rhombohedral K6OBr4 (R-3c) by r2SCAN+rVV10 -> NN K–O separation 2.57 Å, NN K–Br separation 3.20 Å
cubic CaV2Al20 (Fd-3m) by r2SCAN -> NN V–Al separation 2.56 Å, minimum Al–Al interatomic distance 2.68 Å, NN Ca–Al separation 3.12 Å